1. trigonal Y3PdAl5 (space group P31m, #157), neutral Pd antisite on the Y site, 27-atom supercell: DFT (LDA) near-Fermi-level density of states (DOS, window half-width ≈ 0.4 eV) 0.475 states/eV per atom
2. Mo3Ir (space group Pm-3n), Pb substituting for Ir, 6.25% Pb: DFT-HSE06 near-Fermi-level density of states (DOS, window half-width ≈ 0.4 eV) 0.870 states/eV per atom
3. orthorhombic MnAl6, substitutional In impurity at the Mn site, 1 in every 4 substituted: DFT-r2SCAN near-Fermi-level density of states (DOS, window half-width ≈ 0.4 eV) 0.380 states/eV per atom
4. trigonal Ti5MoC4Si2 (space group P3m1, #156), substitutional Ga impurity at the Si site (next to 3 Mo and 3 Ti), 1 in every 8 substituted: DFT-PBEsol near-Fermi-level density of states (DOS, window half-width ≈ 0.4 eV) 0.314 states/eV per atom
5. monoclinic Au8CuGe2 (space group C2/m, #12): DFT-r2SCAN near-Fermi-level density of states (DOS, window half-width ≈ 0.4 eV) 0.288 states/eV per atom
6. tetragonal ordered PtCoSi0.5Ge0.5 (space group P4mm, #99), substitutional Ga impurity at the Si site, 1 in every 4 substituted: DFT-HSE06 near-Fermi-level density of states (DOS, window half-width ≈ 0.4 eV) 0.187 states/eV per atom, spin polarization near EF -33.24 %, M_tot per cell 8.799 μB, largest local magnetic moment (spin contribution) 1.659 μB
7. hexagonal TaMoRh3Co3 (space group P-6m2, #187): mTASK (remark: doubtful) near-Fermi-level density of states (DOS, window half-width ≈ 0.4 eV) 0.746 states/eV per atom, spin polarization near EF -41.81 %, largest local magnetic moment (spin contribution) 1.742 μB
8. BaNb7O9 (space group P4/mmm), Ga substituting for Nb (site 3 of 3), 1 in 14: BEEF-vdW near-Fermi-level density of states (DOS, window half-width ≈ 0.4 eV) 0.270 states/eV per atom
9. trigonal SrAgCu2Sb2 (space group P-3m1, #164): HSEsol near-Fermi-level density of states (DOS, window half-width ≈ 0.4 eV) 0.317 states/eV per atom
10. cubic LaScGa2 (space group Fm-3m, #225), neutral Ga vacancy defect, 32-atom supercell: DFT-PBEsol near-Fermi-level density of states (DOS, window half-width ≈ 0.4 eV) 0.674 states/eV per atom
11. rhombohedral Sc2BiS (space group R-3m, #166): DFT-PBEsol near-Fermi-level density of states (DOS, window half-width ≈ 0.4 eV) 0.608 states/eV per atom
12. cubic MnFeNiGa (space group F-43m, #216), substitutional Hg impurity at the Ga site, 1 in every 8 substituted: DFT-PBEsol (remark: doubtful) near-Fermi-level density of states (DOS, window half-width ≈ 0.4 eV) 0.788 states/eV per atom, spin polarization near EF 50.32 %, M_tot per cell 31.36 μB
13. monoclinic ScCoTiSi2 (space group C2/m, #12), neutral Si vacancy defect (3-fold site), 30-atom supercell: DFT-HSE06 near-Fermi-level density of states (DOS, window half-width ≈ 0.4 eV) 0.434 states/eV per atom
14. orthorhombic Nb6WIr (space group Amm2, #38): N12 near-Fermi-level density of states (DOS, window half-width ≈ 0.4 eV) 0.749 states/eV per atom
15. AmSb (space group R-3m), Cd substituting for Sb, 1 in 14: DFT-PBEsol (remark: doubtful) near-Fermi-level density of states (DOS, window half-width ≈ 0.4 eV) 2.522 states/eV per atom
16. Rh2CuGe (space group Fm-3m), neutral Cu-on-Ge antisite, 32-atom cell: DFT-HSE06 near-Fermi-level density of states (DOS, window half-width ≈ 0.4 eV) 0.350 states/eV per atom